Calculations on rubidium hexachlorozirconate (Rb2ZrCl6) (R-3) (ε_biax = +1.2% in the (11-20) plane) with DFT-LDA yield a theoretical Eg of 3.4 eV.